DFT results

When the dissociation of adsorbed HCHO into adsorbed HCO and H on C$_{2}$H$_{5}$-precovered Ru(0001) (5.9 C$_{2}$H$_{5}$ per nm²) (1.02 nm² cell) is calculated with optB88-vdW//rev-vdW-DF2 (remark: the same calculation in rev-vdW-DF2 missed its lab check on clean surfaces' barriers; any barrier to entering the layer is left out), the saddle-point energy with respect to the gaseous reactant is -0.62 eV.

When the reaction Rh(CH2CHCHCH2)(Cp)* → Rh(cyclo[CCHCHCHCH])(CH2CHCHCH2)* + H* on Rh(211) precovered with 7.9 NH per nm² (1.78 nm² cell) is calculated with RPBE//rev-vdW-DF2, the saddle-point energy with respect to the gaseous reactant is 2.81 eV.

When the dissociation of adsorbed HCOOH into adsorbed COOH and H on (CH$_{3}$)$_{3}$CN-precovered Mo(321) (3.0 (CH$_{3}$)$_{3}$CN per nm²) (1.67 nm² cell) is calculated with r²SCAN+rVV10//rev-vdW-DF2 (remark: the same calculation in rev-vdW-DF2 missed its lab check on clean surfaces' barriers; the layer has a lower arrangement that the search missed; counts from the reactant's rearranged layer; the search may have missed a lower arrangement of the layer; any barrier to entering the layer is left out), the saddle-point energy with respect to the gaseous reactant is -1.59 eV.

When SiH$_{4}$* → SiH$_{3}$* + H* on acac-precovered Ir(211) (1.6 acac/nm²) (1.82 nm² cell, acac: acetylacetonate) is calculated with RPBE//rev-vdW-DF2 (remark: the layer has a lower arrangement that the search missed; counts from the reactant's rearranged layer; the search may have missed a lower arrangement of the layer; the saddle is mainly another motion than the bond's breaking; further bonds break past the saddle), the saddle-point energy with respect to the gaseous reactant is 1.23 eV.